Simulation summary

crystal, method, result
B1 LiF (100) covered by cubic SrHg (100), r²SCAN+rVV10, minimum distance across the interface d_min 2.99 Å; interfacial dipole 0.518 eV
cubic NaBr (100) covered by cubic FeCo (110), r²SCAN+rVV10, minimum distance across the interface d_min 2.84 Å; interfacial dipole 1.58 eV
rhombohedral CuAlO₂ (112̄0) covered by hexagonal Hf (101̄1), r²SCAN+rVV10, minimum distance across the interface d_min 2.00 Å; interfacial dipole 0.431 eV
cubic BaSe (100) covered by tetragonal Nb₂₁S₈ (100), r²SCAN+rVV10, minimum distance across the interface d_min 2.77 Å; interfacial dipole 1.74 eV
ReO3-type ScF₃ (110) covered by rhombohedral SrSn₂As₂ (0001), r²SCAN+rVV10, minimum distance across the interface d_min 2.84 Å; interfacial dipole -1.23 eV
"cubic C (110) covered by cubic V₃Sn (110), lattice match 2", r²SCAN+rVV10, minimum distance across the interface d_min 1.97 Å
I4/mmm In(101) on Fm-3m HgF2(111), r²SCAN+rVV10, minimum distance across the interface d_min 2.18 Å; interfacial dipole -2.06 eV
"cubic NaBr (110) covered by hexagonal Ti₃Se₄ (101̄0), lattice match 2", r²SCAN+rVV10, minimum distance across the interface d_min 2.56 Å; interfacial dipole 0.989 eV
hexagonal CaP (101̄0) covered by cubic BaMoO₃ (100), r²SCAN+rVV10, minimum distance across the interface d_min 2.32 Å; interfacial dipole 0.260 eV
hexagonal AlN (101̄0) covered by body-centered cubic V (100), r²SCAN+rVV10, minimum distance across the interface d_min 2.04 Å; interfacial dipole 0.824 eV
"Fm-3m NaF(100) on Fd-3m C(111), fit 2", r²SCAN+rVV10, minimum distance across the interface d_min 2.79 Å
cubic InSb (110) covered by delafossite PtCoO₂ (011̄2), r²SCAN+rVV10, minimum distance across the interface d_min 2.10 Å; interfacial dipole 0.732 eV